Formula	Symmetry	Theory	Remark	Net moment [μB/atom]
Ba2PdO2Cl2	I4/mmm	DFT-HSE06	-	0.00
Mg7Tb	Im-3m	DFT-PBE	4f moments left out	0.00
LuRbSe2	R-3m	DFT-PBE	-	0.00
LiBeAs	P4/nmm	DFT-PBE	-	0.00